DFT results

Calculations on the (110) surface of InAlN2 [I-42d] (10.0 Å film) with PBEsol yield an ionisation energy of 5.38 eV. With LDA, we obtain for the (110) surface of cubic K3Sb [Fm-3m] (17.4 Å film) an ionisation energy of 2.91 eV. As measured, K3Sb (phase not stated) has an ionisation energy of 2.6 eV (film, effective photoemission threshold of photocathode).